DFT results

Crystal, Space group, Case, Method, Net magnetic moment [μB per atom], experimental value
cubic Nb3CrC4, Pm-3m, "(001) biaxial strain, ε = -2%", LDA (VWN), 0.22, -
trigonal BaFeTeO6, P312, -, r2SCAN+rVV10, 0.44, -
tetragonal Co2ZnSn, I4/mmm, -, DFT-PBEsol, 0.09, -
FeB, Cmcm, "+2.4% biaxial strain in the (001) plane, other dimensions held", DFT-r2SCAN, 1.02, unstrained FeB (Pnma): saturation moment per atom 0.56 μB (extrapolated to 0 K)